zinc-blende GaP in F-43m, Cd on Ga's site next to Mg on Ga's site, charge -1, spin 1/2, about Cs symmetry, nucleus: Mg with 4 P at 2.45 to 2.49 Å, part of the defect, 2.49 Å from the atom with the most spin / DD-PBE0 on HSE06 geometries (remark: the isotropic part lacks core polarization) / ²⁵Mg Fermi contact term a_iso: 1.87 MHz / axial component b of the ²⁵Mg hyperfine tensor (A_∥ = A_iso + 2b): -0.80 MHz